DFT results

Calculations on C on In's site in wurtzite InN (P63mc) (charge +1, C relaxed off the site) with r2SCAN yield an on-site force constant of C along the softest direction of 19.3 eV/Å², a C self-force constant in the principal direction of intermediate stiffness of 31.7 eV/Å² and an on-site force constant of C along the stiffest direction of 34.0 eV/Å².